At the r²SCAN level, monoclinic BiCoSc3 (space group #11) (remark: metallic, and in good metals electrons carry most of the heat) shows a Pugh ratio (K/G) of 2.17, a v_l of 4.11 km/s, a shear-wave speed c_s of 2.20 km/s, an average sound speed v_avg of 2.45 km/s, a θ_D of 262 K and a κ_ph,min of 0.61 W/(m K).